Simulation summary

When the surface reaction Ir(C2H4)2(a) → Ir(C2H4)(a) + C2H4(a) over Si-terminated IrSi(011) (axes b < a < c) is calculated with r2SCAN+rVV10//rev-vdW-DF2 (remark: the same calculation in rev-vdW-DF2 missed its lab check; only an estimate, as no saddle converged), the activation barrier from the adsorbed reactant is 1.45 eV.